Simulation summary

Calculations on a surface Ni atom (bonded to 4 Si, and to S of the adsorbate; 0.2 Å above the adsorbate-free surface's top heavy atom) beside reacted SF6 (split into F3S (on Ni) and 3 × F (on Si)) on clean (010) face of orthorhombic NiSi (Pnma, shortest axis b) (θ = 0.89 nm⁻²) with r2SCAN+rVV10 (remark: the thin slab distorts; the surface is metastable, as it has a lower form; other products may be lower) yield a smallest bond length d(Ni–Si) of 2.31 angstrom, a largest bonded Ni–Si distance of 2.44 angstrom and a nickel–sulfur bond distance to the adsorbate of 1.94 angstrom.